When InSiCN (space group P3m1) is calculated with PET-OMat-S (machine-learned potential), the minimum optical phonon frequency ω_min at the Γ point (imaginary modes negative) is 166.8 cm⁻¹. When ScZrRhCu (space group F4̄3m) (at 6 gigapascals) is calculated with PET-OMAD-S (machine-learned potential), the minimum optical phonon frequency ω_min at the Γ point (imaginary modes negative) is 91.42 cm⁻¹.